First-principles data

wurtzite ZnO (#186), zinc-site sodium neighboring zinc-site sodium, charge -1, spin 1/2, about Cs symmetry, nucleus: Na with 4 O at 2.14 to 2.27 Å, part of the defect, 2.27 Å from the atom with the most spin / hybrid DFT (HSE06) (remark: the isotropic part lacks core polarization) / ²³Na isotropic hyperfine coupling constant -4.69 MHz / anisotropic HFCC b for Na-23 (A_parallel = a + 2b) 4.13 MHz